Computed values

SCAN run on Ag4Zn2InGa in No. 65 (remark: doubtful: it includes the strain energy of another functional's geometry) finished: E_mix (ref. Ag2ZnIn and Ag2ZnGa, both I4/mmm) = 6.951 meV per atom